crystal; case; functional; remark; result
clean (111) facet of Pt; reaction Mo(MeCp)(CO)2(NO) → Mo(MeCp)(CO)(NO)* + CO* (Mo(MeCp)(CO)2(NO) = dicarbonyl(methylcyclopentadienyl)(nitrosyl)molybdenum), supercell area 1.07 nm², p_gas = 10 Pa; transition-state theory on optB88-vdW//r2SCAN+rVV10; "r2SCAN+rVV10 missed its lab check on sticking probabilities; a lower path may exist; its electronic state is in doubt; with estimated vibrations"; "Arrhenius activation energy of the reaction from the adsorbed state (250 °C) 0.26 eV; log10 of the rate constant of the reaction from the adsorbed state in s⁻¹ (250 °C) 10.5; log10 of the reverse rate constant in s⁻¹ (250 °C) 1.6; log10 of the reaction probability per collision (250 °C) 0.0"
amorphous SiO2 with a methylated surface, used as a model of SiOCH, having 2.8 Si-CH3 and 1.4 OH per square nanometer; reaction O-H* + TaCl5 → O-TaCl4* + HCl, supercell area 1.45 nm², p_gas = 10 Pa; transition-state theory on HSE06-D3(BJ)//r2SCAN+rVV10; "r2SCAN+rVV10 missed its lab check on sticking probabilities; one patch of a glass that a learned potential made; the slab may have a lower form"; "Arrhenius activation energy of the reaction from the adsorbed state (250 °C) 0.51 eV; log10 of the rate constant of the reaction from the adsorbed state in s⁻¹ (250 °C) 7.8; log10 of the reverse rate constant in s⁻¹ (250 °C) 9.3; log10 of the reaction probability per collision (250 °C) -0.6"
a-HfO2 slab with 6.7 surface OH per nm²; reaction O-H* + AsH3 → O-AsH2* + H2, supercell area 1.19 nm², p_gas = 10 Pa; transition-state theory on optB88-vdW//r2SCAN+rVV10; "r2SCAN+rVV10 missed its lab check on sticking probabilities; a lower path may exist; one patch of a glass that a learned potential made; with estimated vibrations"; "Arrhenius activation energy of the reaction from the adsorbed state (250 °C) 2.21 eV; log10 of the rate constant of the reaction from the adsorbed state in s⁻¹ (250 °C) -9.6; log10 of the reverse rate constant in s⁻¹ (250 °C) -0.6; log10 of the reaction probability per collision (250 °C) -20.2"
amorphous Si3N4 with surface densities of 4.3 NH2 and 4.3 NH per nm²; "reaction BuCCH → C6H9* + H* (by C-H scission, opening one of the surface's Si-N bonds; BuCCH = 1-hexyne), supercell area 1.16 nm², p_gas = 10 Pa"; transition-state theory on r2SCAN+rVV10; "this method missed its lab check on sticking probabilities; its edge-sharing tetrahedra may be unusually reactive; one patch of a glass that a learned potential made; the slab has a lower form"; "Arrhenius activation energy of the reaction from the adsorbed state (250 °C) 1.63 eV; log10 of the prefactor of the reaction from the adsorbed state in s⁻¹ (250 °C) 12.1; log10 of the rate constant of the reaction from the adsorbed state in s⁻¹ (250 °C) -3.6; log10 of the reverse rate constant in s⁻¹ (250 °C) -0.5; log10 of the forward rate per site in s⁻¹, ignoring the reverse reaction (250 °C) -9.8"
a-Al2O3 slab with 7.2 surface OH per nm²; reaction Ru(PhEt)(Et-chd) → Ru(PhEt)* + Et-chd (Ru(PhEt)(Et-chd) = (1-ethyl-1,4-cyclohexadiene)(ethylbenzene)ruthenium), supercell area 1.11 nm², p_gas = 10 Pa; transition-state theory on rev-vdW-DF2//r2SCAN+rVV10; "this method missed its lab check on sticking probabilities; a lower path may exist; an upper limit; from a constrained structure, not a true saddle; one patch of a glass that a learned potential made; the slab has a lower form; with estimated vibrations"; "Arrhenius activation energy of the reaction from the adsorbed state (250 °C) 2.49 eV; log10 of the rate constant of the reaction from the adsorbed state in s⁻¹ (250 °C) -11.7; log10 of the reaction probability per collision (250 °C) -21.7"
clean (0001) facet of Ru; "reaction Ru(tmm)(CO)3 → Ru(tmm)(CO)2* + CO* (Ru(tmm)(CO)3 = tricarbonyl(trimethylenemethane)ruthenium) at a full inhibitor layer of 3-hexyne (bound by hexyne → C6H9* + ½ H2; 3.2 per nm²), less one molecule per cell,, supercell area 1.57 nm², p_gas = 10 Pa"; transition-state theory on optB88-vdW//r2SCAN+rVV10; "not checked against measurements; from a constrained structure, not a true saddle; the inhibitors move aside, over an unknown barrier; the top may be a constrained point on the way into the layer; with estimated vibrations"; "Arrhenius activation energy of the reaction from the adsorbed state (250 °C) 1.46 eV; log10 of the rate constant of the reaction from the adsorbed state in s⁻¹ (250 °C) -1.2; log10 of the reverse rate constant in s⁻¹ (250 °C) -11.4; log10 of the reaction probability per collision (250 °C) -14.0"
bare Co(0001); "reaction Ru(EtCp)2 → C14H17Ru* + H* (by C-H scission; Ru(EtCp)2 = bis(ethylcyclopentadienyl)ruthenium) at a full inhibitor layer of acetic acid (bound by AcOH → C2H3O2* + ½ H2; 6.8 per nm²), 1.47 nm² cell, gas at 10 Pa"; transition-state theory on optB88-vdW//r2SCAN+rVV10; "not checked against measurements; an unconfirmed saddle; the inhibitors move aside, over an unknown barrier; with estimated vibrations"; "Arrhenius activation energy of the reaction from the adsorbed state (250 °C) 1.94 eV; log10 of the rate constant of the reaction from the adsorbed state in s⁻¹ (250 °C) -5.6; log10 of the reverse rate constant in s⁻¹ (250 °C) 10.1; log10 of the reaction probability per collision (250 °C) -17.3"
clean (110) facet of W; reaction benzotriazole → C6H4N3* + H* (by C-H scission), supercell area 1.13 nm², p_gas = 10 Pa; transition-state theory on rev-vdW-DF2//r2SCAN+rVV10; "this method missed its lab check on sticking probabilities; with estimated vibrations"; "Arrhenius activation energy of the reaction from the adsorbed state (250 °C) 0.59 eV; log10 of the rate constant of the reaction from the adsorbed state in s⁻¹ (250 °C) 7.6; log10 of the reverse rate constant in s⁻¹ (250 °C) 3.3; log10 of the reaction probability per collision (250 °C) 0.0"
clean (111) facet of Cu; "reaction Hf(NMe2)4 → C8H23HfN4* + H* (by C-H scission; Hf(NMe2)4 = tetrakis(dimethylamido)hafnium) at a full inhibitor layer of methanesulfonic acid (bound by MeSO3H → CH3SO3* + ½ H2; 5.4 per nm²), supercell area 1.48 nm², p_gas = 10 Pa"; transition-state theory on rev-vdW-DF2//r2SCAN+rVV10; "not checked against measurements; an inhibitor lifts off the surface, over an unknown barrier; an unconfirmed saddle; includes a rearrangement of the surface; the inhibitors move aside, over an unknown barrier; the reference layer relaxed to a lower form; with estimated vibrations"; "Arrhenius activation energy of the reaction from the adsorbed state (250 °C) 0.90 eV; log10 of the rate constant of the reaction from the adsorbed state in s⁻¹ (250 °C) 1.3; log10 of the reverse rate constant in s⁻¹ (250 °C) -3.4; log10 of the reaction probability per collision (250 °C) -13.7"
bare (100) face of TiN; "reaction RuCp2 → C10H9Ru* + H* (by C-H scission, on the surface's metal atoms; RuCp2 = bis(cyclopentadienyl)ruthenium) at a full inhibitor layer of bis(dimethylamino)dimethylsilane (bound by SiMe2(NMe2)2 → SiC4H12N* + C2H6N*; 1.1 per nm²), supercell area 1.78 nm², p_gas = 10 Pa"; transition-state theory on r2SCAN+rVV10; "not checked against measurements; its electronic state is in doubt; with estimated vibrations"; "Arrhenius activation energy of the reaction from the adsorbed state (250 °C) 1.66 eV; log10 of the prefactor of the reaction from the adsorbed state in s⁻¹ (250 °C) 12.8; log10 of the rate constant of the reaction from the adsorbed state in s⁻¹ (250 °C) -3.2"
amorphous TiO2 with 4.1 OH per nm²; "reaction [C2H5O]* + Ru(tmm)(CO)3 → [C2H5O]Ru(tmm)(CO)2* + CO (Ru(tmm)(CO)3 = tricarbonyl(trimethylenemethane)ruthenium) at a full inhibitor layer of ethanol (bound by EtOH + OH* → C2H5O* + H2O; 4.1 per nm²), less one molecule per cell,, 1.46 nm² cell, gas at 10 Pa"; transition-state theory on rev-vdW-DF2//r2SCAN+rVV10; "not checked against measurements; an unconfirmed saddle; one patch of a glass that a learned potential made; with estimated vibrations"; "Arrhenius activation energy of the reaction from the adsorbed state (250 °C) 1.62 eV; log10 of the rate constant of the reaction from the adsorbed state in s⁻¹ (250 °C) -3.1; log10 of the reverse rate constant in s⁻¹ (250 °C) 6.7; log10 of the reaction probability per collision (250 °C) -16.7"
a-Ta2O5 slab with 4.7 surface OH per nm²; reaction O-H* + Ru(dmpd)2 → O-Ru(dmpd)* + Hdmpd (Ru(dmpd)2 = bis(2,4-dimethylpentadienyl)ruthenium), supercell area 1.27 nm², p_gas = 10 Pa; transition-state theory on HSE06-D3(BJ)//r2SCAN+rVV10; "r2SCAN+rVV10 missed its lab check on sticking probabilities; a higher saddle may lie on the way; an upper limit; one patch of a glass that a learned potential made; the slab has a lower form"; "Arrhenius activation energy of the reaction from the adsorbed state (250 °C) 0.46 eV; log10 of the rate constant of the reaction from the adsorbed state in s⁻¹ (250 °C) 8.1; log10 of the reaction probability per collision (250 °C) 0.0"
OH-covered wurtzite CoO(0001) (5.7 bridging OH/nm²) as a model for the native oxide on Co; "reaction C2H3O2* + H2 → AcOH + H* at a full inhibitor layer of acetic acid (bound by AcOH + OH* → C2H3O2* + H2O; 5.7 per nm²), supercell area 1.40 nm², p_gas = 10 Pa"; transition-state theory on r2SCAN+rVV10; "this method missed its lab check on layers' densities and losses; a higher saddle may lie on the way; the saddle may be that of another motion; the top comes before the co-reactant splits"; "Arrhenius activation energy of the reaction from the adsorbed state (250 °C) 0.90 eV; log10 of the prefactor of the reaction from the adsorbed state in s⁻¹ (250 °C) 11.9; log10 of the rate constant of the reaction from the adsorbed state in s⁻¹ (250 °C) 3.3; log10 of the reverse rate constant in s⁻¹ (250 °C) 10.9; log10 of the reaction probability per collision (250 °C) -17.8"
hydroxylated monoclinic ZrO2(-111), with 4.5 bridging OH per nm²; "reaction C6H6N* + H2O → aniline + OH* at a full inhibitor layer of aniline (bound by aniline + OH* → C6H6N* + H2O; 2.3 per nm²), 1.33 nm² cell, gas at 10 Pa"; transition-state theory on rev-vdW-DF2//r2SCAN+rVV10; r2SCAN+rVV10 missed its lab check on layers' densities and losses; "Arrhenius activation energy of the reaction from the adsorbed state (250 °C) 0.32 eV; log10 of the rate constant of the reaction from the adsorbed state in s⁻¹ (250 °C) 9.8; log10 of the reverse rate constant in s⁻¹ (250 °C) 8.8; Arrhenius activation energy of desorption of the gaseous product (250 °C) 0.95 eV; log10 of the rate constant of desorption of the gaseous product in s⁻¹ (250 °C) 9.3; log10 of the reaction probability per collision (250 °C) -0.2"